Calculated properties

## monoclinic Ta7S12 (C2/m, no. 12)
r²SCAN+D4 results
remark: the magnetic order is undecided
largest atomic moment: 0.45 μB
magnetisation: 0.02 T
size of the spin polarisation at Fermi level: 36 %
lead of parallel spins over the best other order: 0.0 meV per magnetic atom

## triclinic Bi8PdSi7O28 (P1, no. 1)
r²SCAN results
remark: the magnetic order is undecided
largest atomic moment: 0.60 μB
magnetisation: 0.04 T
lead of parallel spins over the best other order: 0.0 meV per magnetic atom

## monoclinic Cu(BF4)F (C2/c, no. 15)
r²SCAN results
largest atomic moment: 0.76 μB
magnetisation: 0.00 T
lead of parallel spins over the best other order: -18 meV per magnetic atom

## Cr2AlC MAX phase (P63/mmc)
r²SCAN results
largest atomic moment: 1.32 μB
magnetisation: 0.00 T
size of the spin polarisation at Fermi level: 0.00 %
lead of parallel spins over the best other order: -74.5 meV per magnetic atom

## ZnV2O4 (Fd-3m)
r²SCAN results
largest atomic moment: 1.44 μB
magnetisation: 0.00 T
lead of parallel spins over the best other order: -42 meV per magnetic atom
expt.: ordered moment 0.8 μB (for V)

## monoclinic Mg4PtAl3Cr4S16 (P2/m, no. 10)
HSE06 results
largest atomic moment: 2.83 μB
magnetisation: 0.00 T
lead of parallel spins over the best other order: -15 meV per magnetic atom

## hexagonal Th7Te12 (P-6, no. 174)
r²SCAN+rVV10 results
remark: the magnetic order is undecided
largest atomic moment: 0.06 μB
magnetisation: 0.00 T
size of the spin polarisation at Fermi level: 18 %
lead of parallel spins over the best other order: 9 meV per magnetic atom

## UFeSi (Pnma)
r²SCAN results
remark: the magnetic order is undecided
largest atomic moment: 2.05 μB
magnetisation: 0.12 T
size of the spin polarisation at Fermi level: 12 %

## tetragonal Sc3Si (P42/n, no. 86)
r²SCAN results
remark: the magnetic order is undecided
largest atomic moment: 0.28 μB
magnetisation: 0.17 T
size of the spin polarisation at Fermi level: 3 %
lead of parallel spins over the best other order: 0.0 meV per magnetic atom

## Gd3Pt5 (P-62m)
r²SCAN+rVV10 results
remark: the magnetic order is undecided
largest atomic moment: 7.03 μB
magnetisation: 0.00 T
size of the spin polarisation at Fermi level: 0.00 %
lead of parallel spins over the best other order: -2 meV per magnetic atom

## orthorhombic CuMnVO4 (Cmcm, no. 63)
r²SCAN+U results
largest atomic moment: 4.21 μB
magnetisation: 0.00 T
lead of parallel spins over the best other order: -7 meV per magnetic atom

## rhombohedral Hf3FeCo8 (R3m, no. 160)
r²SCAN results
largest atomic moment: 3.13 μB
magnetisation: 0.95 T
size of the spin polarisation at Fermi level: 32 %
lead of parallel spins over the best other order: 30 meV per magnetic atom